Simulation summary

According to r2SCAN+rVV10, the reaction O-[C5H15N2Si]* + HfCl4 → O-HfCl3* + [C5H15N2Si]Cl at a full inhibitor layer of tris(dimethylamino)(methyl)silane (bound by SiMe(NMe2)3 + H* → SiC5H15N2* + C2H7N; 1.4 per nm²) on a-SiO2 with a surface OH coverage of 4.1 per nm² (1.45 nm² cell) (remark: not checked against measurements; an unconfirmed saddle; one patch of a glass that a learned potential made; other bonds change too; the slab has a lower form) has a ΔE‡ relative to the separated reactants of 0.63 eV and a transition-state energy relative to the adsorbed state of 1.49 eV.
At the HSE06-D3(BJ)//r2SCAN+rVV10 level, the reaction [C2F3O2]* + HfCp(NMe2)3 → NMe2* + [C2F3O2]Hf(C5H5)(NMe2)2 (HfCp(NMe2)3 = (cyclopentadienyl)tris(dimethylamido)hafnium) at a full inhibitor layer of CF3COOH (bound by CF3COOH + NH2* → C2O2F3* + NH3; 3.4 per nm²) on a-Si3N4 with an areal density of 4.3 per nm² for NH2 and 4.3 per nm² for NH (1.16 nm² cell) (remark: not checked against measurements; a higher saddle may lie on the way; its edge-sharing tetrahedra may be unusually reactive; one patch of a glass that a learned potential made; the slab has a lower form) shows a ΔE‡ relative to the separated reactants of 2.61 eV and a transition-state energy relative to the adsorbed state of 3.21 eV.